DFT results

SnSb₂Te₄ in R3̄m, -2.4% (0001) biaxial strain by BEEF-vdW => E(ε) − E(0) 7.976 meV per atom, mean biaxial stress (tension positive) -1.573 GPa
MgPb₃SnS₅ in R3m, -3.6% strain along [0001], no Poisson relaxation by r2SCAN => softest optical mode frequency at q = 0 (negative if unstable) 36.52 1/cm
CuGa₃P₂S₂ in P4̄m2 by SG4 => elastic stiffness constant C13 67.62 GPa, elastic stiffness constant C33 121.8 GPa, elastic stiffness constant C44 54.11 GPa, Poisson's ratio from the Hill-averaged bulk and shear moduli 0.290, longitudinal wave speed c_L in a polycrystal 5.745 km/s, shear sound speed (polycrystalline) 3.122 km/s
Pt2Zn2Si in P-3m1 by r2SCAN => ρ 11.70 g/cm3, average nearest-neighbor distance ⟨d_NN⟩ 2.512 Å, length of lattice vector a 4.046 Å, lattice parameter c 5.500 Å, average distance from the Si site to its 6 nearest neighbors 2.475 Å
BaMgB₂O₅ in C2, -1% (100) biaxial strain by HSE06 => softest optical mode frequency at q = 0 (negative if unstable) 108.9 1/cm
Ge2TiCl8 in C2/m by r2SCAN+rVV10 => E_form -1.34 eV atom⁻¹
InAl₃P₂SbAs in Amm2, pressure: 3 GPa by HISS+SOC => theoretical band-gap energy 0.61 eV
TiNi3 in Pm-3m, on the lattice of TiRh3 by r2SCAN => softest optical mode frequency at q = 0 (negative if unstable) 123.6 1/cm
TiRhIrIn in F4̄3m by HSE06 (remark: doubtful: it includes the strain energy of another functional's geometry) => E_form -0.79 eV atom⁻¹
CaLaNb₂O₆ in R32 by HSE06 => D(E) averaged from about 0.2 eV below to about 0.2 eV above E_F 0.374 states/eV per atom
Hf₂ZrTeS₄Se in Cm by rVV10 => E_form -1.47 eV atom⁻¹
Cs5CuO2Te in P4/mmm, at 0.5 GPa by PBEsol (remark: doubtful) => static ε_r 11.2
Ag2BaSrSb2 in P-4m2 by SCAN => hole effective mass m_h* harmonically averaged over directions 0.243 mₑ
Ti₄In₂CO in P3̄m1 by PBEsol+DMFT => theoretical band-gap energy 0.00 eV
Y2CN2O2 in P63/mmc by WC => atomic volume 13.7 A^3/atom
GaAl₅N₅Sb in P3m1 by LDA => E_form -1.25 eV atom⁻¹